Crystal; Symmetry; System; Functional; DOS within ~0.2 eV of EF [states/eV per atom]; Fermi velocity averaged over the Fermi surface [10⁵ m/s]; Polarization-averaged intraband plasma energy [eV]; Direction-averaged ρλ [10⁻¹⁶ Ω m²]
orthorhombic W₂AlNi; Pmm2; on the lattice of W2IrNi; r2SCAN; 0.842; 2.730; 4.222; 9.702